DFT results

| Formula | Space group | Theory | Current spin polarization (I_maj − I_min)/(I_maj + I_min) [%] | min. plasma freq. over all directions [eV] | Largest principal value of the plasma frequency tensor [eV] | ρλ figure of merit [10⁻¹⁶ Ω m²] | Resistivity × electron MFP, best axis [10⁻¹⁶ Ω m²] | Worst-axis ρλ product [10⁻¹⁶ Ω m²] |
|---|---|---|---|---|---|---|---|---|
| Chevrel phase LiMo6Se8 | - | r2SCAN | 14 | 1.16 | 1.39 | 49.2 | 47.2 | 53.8 |
| niobium digermanide | #180 | r2SCAN | 0.00 | 3.29 | 3.71 | 17.8 | 17.6 | 18.1 |